We ran r²SCAN on Zn2CdMgTe2S2 (Cm, no. 8) and found that its density is 4.655 g/cm³, its mean distance to the nearest neighbour is 2.462 Å, its lattice constant a is 13.71 Å, its lattice constant b is 4.204 Å, its lattice constant c is 7.369 Å and its β of the conventional cell is 99.83 °. When PbPd2Mn (Fm-3m, no. 225) ((001) plane strained biaxially by +2.4%) is calculated with LDA, the net magnetic moment is 1.0 μB/atom. We ran PBEsol on SnFeCo2 (P4/mmm, no. 123) (remark: without LO-TO splitting) and found that its highest zone-center phonon frequency is 280 cm-1. We ran PBEsol on Zn2Ag2Y (I4/mmm, no. 139) ((110) plane strained biaxially by +2.4%) (remark: without LO-TO splitting) and found that its highest zone-center phonon frequency is 221 cm-1.